Task: estimate the rev-vdW-DF2 result for the elementary step cyclo[CH2CH2CH2CH2CH2CH]* → cyclo[CH2CH2CH2CH2CHCH]* + H* on the Ru(10-11) surface.
Answer: C-H distance in the transition state (breaking bond) 1.47 Å, magnitude of the transition state's imaginary frequency (rigid slab) 714 cm-1, net Bader charge on the adsorbate in the transition state -0.18 e and zero-point correction to the forward barrier -0.11 eV